Simulation summary

We ran LAK on the (100) surface of Ga2AlAs3 (I-4m2) (6.1 Å film) (remark: doubtful: it includes the strain energy of another functional's geometry) and found that its surface energy is 0.8 J/m2.
We ran non-SCC DFTB+LJ (tight binding) on wurtzite boron nitride(10-10) (11.0 Å thick) and found that its surface energy is 1.2 J/m2.